Calculated properties

According to DFT-PBEsol, LiCoC2O6 (space group P-31c) has a PBEsol temperature derivative of pressure at constant volume and 300 K of 3.95 MPa/K.
According to DFT-r2SCAN, Sc2LiCl6 (space group C2/c) has a highest magnetic moment on any atom of 0.31 Bohr magnetons, a J_s of 0.00 T and a ferromagnetic stabilization energy relative to the lowest competing magnetic order of -1.8 meV per magnetic atom.
According to DFT-r2SCAN, YIrGa (space group P-62m) has a D_calc of 10.21 g/cm³, an energy relative to the most stable decomposition products of 35 meV atom⁻¹, a crystal binding energy relative to isolated atoms of 5.60 eV atom⁻¹ and a N(E_F) of 0.61 per eV per atom.
When KH2PO4 (I-42d) is measured, the density is 2.34 g/cm³ (single crystal, at 273 or 293 K). According to r2SCAN+rVV10, KH2PO4 (KDP) (space group P1) has a D_calc of 2.21 g/cm³, an energy relative to the most stable decomposition products of 49 meV atom⁻¹ and a crystal binding energy relative to isolated atoms of 4.52 eV atom⁻¹.